| Crystal | Space group | Functional | Calculated VBM–CBM gap [eV] |
|---|---|---|---|
| monoclinic InSbF6 | C2/m | PBEsol+D3(BJ) | 2.91 |
| tetragonal Cu2InAlSe4 | I-4 | DD-PBE0 | 1.18 |